Simulation summary

At the PBEsol level, Zn substituting for Si (site 4 of 5) in SiC [P3m1] (1 in 20) (remark: doubtful: the moment doesn't fit the electron count, so bands are partly filled on this k-mesh) shows a net spin magnetization integrated over the cell of 0.581 μ_B and a max. atomic spin moment ms of 0.080 μ_B.
According to HSE06, a Mg-on-In substitution (Mg_In) in rhombohedral InFeB2O6 [R-3] (substitution level 1/7) (remark: not the ground state) has a net spin magnetization integrated over the cell of 34 μ_B and a max. atomic spin moment ms of 4.234 μ_B.
At the BEEF-vdW level, a P-on-O substitution (P_O) in double perovskite Ba2ScSbO6 (substitution level 1/24) shows a net spin magnetization integrated over the cell of 1 μ_B and a max. atomic spin moment ms of 0.322 μ_B.
At the PBEsol level, a Sb-on-Se substitution (Sb_Se) in monoclinic CaSeO3 (calcium selenite) [P2_1/c] (substitution level 1/8) shows a net spin magnetization integrated over the cell of 1 μ_B and a max. atomic spin moment ms of 0.151 μ_B.
At the HSEsol level, a neutral La vacancy (site 2 of 2) in La3TiAl2O9 [Cmmm] (30-atom cell) shows a net spin magnetization integrated over the cell of 1 μ_B and a max. atomic spin moment ms of 0.204 μ_B.
According to r2SCAN, an O-on-F substitution (O_F) in cubic RhF3 (rhodium(III) fluoride) [Fd-3m] (substitution level 1/24) has a net spin magnetization integrated over the cell of 1 μ_B and a max. atomic spin moment ms of 0.433 μ_B.
According to PBEsol, In substituting for Ge in a sheet of GeS (1 in 16) has a net spin magnetization integrated over the cell of 1 μ_B and a max. atomic spin moment ms of 0.193 μ_B.
At the PBEsol level, Li substituting for Ti in tetragonal SrTiO3 [I4/mcm] (1 in 8) (remark: doubtful: the moment doesn't fit the electron count, so bands are partly filled on this k-mesh) shows a net spin magnetization integrated over the cell of 1.435 μ_B and a max. atomic spin moment ms of 0.203 μ_B.
At the PBEsol level, a neutral I interstitial in CsCaI3 [R-3c] (30-atom cell) shows a net spin magnetization integrated over the cell of 1 μ_B.
At the PBEsol level, Y substituting for Zr (site 1 of 2) in HfZr4Co5 [P4/mmm] (1 in 16) (remark: doubtful) shows a net spin magnetization integrated over the cell of 12.23 μ_B and a max. atomic spin moment ms of 0.796 μ_B.
At the AK13 level, Au substituting for Ti in tetragonal PbTiO3 [P4mm] (1 in 8) shows a net spin magnetization integrated over the cell of 0.999 μ_B and a max. atomic spin moment ms of 0.595 μ_B.
At the r2SCAN level, neutral interstitial I (I_i) in orthorhombic TiI2O7 [Cmc2_1] (40-atom supercell) (remark: doubtful) shows a net spin magnetization integrated over the cell of 0.333 μ_B and a max. atomic spin moment ms of 0.072 μ_B.
According to r2SCAN, neutral antisite In on the S sublattice (In_S) in trigonal InGa3Te3S [P3m1] (32-atom supercell) (remark: doubtful: the moment doesn't fit the electron count, so bands are partly filled on this k-mesh) has a net spin magnetization integrated over the cell of 0.778 μ_B and a max. atomic spin moment ms of 0.130 μ_B.
At the r2SCAN level, a neutral Si vacancy (site 2 of 2) in Si2GeN4 [P21/m] (28-atom cell) shows a net spin magnetization integrated over the cell of 4 μ_B.
At the HLE16 level, a W-on-Si substitution (W_Si) in magnesium metasilicate ilmenite (substitution level 1/8) shows a net spin magnetization integrated over the cell of 2 μ_B and a max. atomic spin moment ms of 1.808 μ_B.
According to r2SCAN+D3(BJ)-ATM, an As-on-S substitution (As_S) in orthorhombic Mg4STe3 [Pmm2] (substitution level 1/4) has a net spin magnetization integrated over the cell of 1 μ_B and a max. atomic spin moment ms of 0.445 μ_B.
At the r2SCAN level, Cd substituting for Cu in BaCu2O2 [I41/amd] (1 in 12) shows a net spin magnetization integrated over the cell of 1 μ_B and a max. atomic spin moment ms of 0.125 μ_B.
At the PBEsol level, Pt substituting for Cu in CsCu3O2 [P-3m1] (5.56% Pt) (remark: doubtful: the moment doesn't fit the electron count, so bands are partly filled on this k-mesh) shows a net spin magnetization integrated over the cell of 0.534 μ_B and a max. atomic spin moment ms of 0.146 μ_B.
According to PBEsol, a P-on-O substitution (P_O) (4-fold site) in M-type lutetium orthotantalate (3.12% P-doped) has a net spin magnetization integrated over the cell of 1 μ_B and a max. atomic spin moment ms of 0.383 μ_B.
According to mBEEF, a vanadium-on-Ga substitution in α-copper(I) gallium oxide (25% V-doped) has a net spin magnetization integrated over the cell of 2 μ_B, a max. atomic spin moment ms of 1.933 μ_B and a median optical excitation energy of 5.007 eV.
According to TM, an In-on-Ge substitution (In_Ge) in orthorhombic YAlGeO5 [Pbam] (substitution level 1/4) has a net spin magnetization integrated over the cell of 1 μ_B and a max. atomic spin moment ms of 0.136 μ_B.
At the PBEsol level, a neutral H interstitial (H_i) in hexagonal CaF2 (calcium difluoride) [P-62m] (27-atom supercell) shows a net spin magnetization integrated over the cell of 1 μ_B and a max. atomic spin moment ms of 0.392 μ_B.
According to LDA, a Rb-on-Ba substitution (Rb_Ba) (site 1 of 2) in orthorhombic Ba4GaTaO8 [Cmmm] (25% Rb-doped) has a net spin magnetization integrated over the cell of 1 μ_B and a max. atomic spin moment ms of 0.281 μ_B.
According to r2SCAN, a H-on-O substitution (H_O) in paratellurite (tellurium(IV) oxide) (substitution level 1/16) has a net spin magnetization integrated over the cell of 1 μ_B.
At the LDA level, an I-on-Se substitution (I_Se) in kesterite-type copper zinc tin selenide (substitution level 1/20) (remark: doubtful) shows a net spin magnetization integrated over the cell of 0.002 μ_B and a max. atomic spin moment ms of 0.000 μ_B.
At the r2SCAN level, a P-on-S substitution (P_S) (site 1 of 4) in rhombohedral Zn7S4Se3 [R3m] (25% P-doped) (remark: doubtful) shows a net spin magnetization integrated over the cell of 0.080 μ_B and a max. atomic spin moment ms of 0.044 μ_B.
At the N12 level, a neutral Cu vacancy (3-fold site) in MnCu2TeO6 [R3] (40-atom cell) shows a net spin magnetization integrated over the cell of 4.995 μ_B and a max. atomic spin moment ms of 2.488 μ_B.
According to optB86b-vdW, a neutral Al vacancy (V_Al) (site 2 of 6) in monoclinic YInAl6N8 [Pm] (32-atom supercell) has a net spin magnetization integrated over the cell of 1.004 μ_B and a max. atomic spin moment ms of 0.421 μ_B.
According to HLE16, F substituting for O (site 3 of 3) in NaFeSe2O8 [C2/m] (1 in 24) has a net spin magnetization integrated over the cell of 14 μ_B and a max. atomic spin moment ms of 3.945 μ_B.
At the r2SCAN level, a neutral Ba vacancy in BaLaNO [Pmc21] (32-atom cell) (remark: doubtful: it relaxed to a cell whose proportions differ from the given one's by over 8%) shows a net spin magnetization integrated over the cell of 2 μ_B and a max. atomic spin moment ms of 0.617 μ_B.
At the LDA level, a W-on-Al substitution (W_Al) (next to 1 N) in rhombohedral Al6C3N2 [R-3m] (substitution level 1/24) (remark: doubtful) shows a net spin magnetization integrated over the cell of 0.203 μ_B and a max. atomic spin moment ms of 0.037 μ_B.
According to PBEsol, a Zn-on-vanadium substitution (Zn_V) in α-divanadium pentoxide (substitution level 1/8) (remark: doubtful: the moment doesn't fit the electron count, so bands are partly filled on this k-mesh) has a net spin magnetization integrated over the cell of 2.354 μ_B and a max. atomic spin moment ms of 1.287 μ_B.